Computed values

Within transition-state theory on rev-vdW-DF2//r2SCAN+rVV10, the reaction SiHCl3(g) → SiHCl2* + Cl* (dissociative adsorption) at the two atoms of the upper terrace's last dimer (bare Si and bare Si) on otherwise H-covered Si(001)-2×1 with rebonded SB steps (4.73 nm² cell) (remark: r2SCAN+rVV10 missed its lab check on barriers; a bare dimer is flat rather than buckled in some state) is found to have a log10 of the rate coefficient in s⁻¹ for crossing the barrier out of the adsorbed state at 800 °C of 10.6.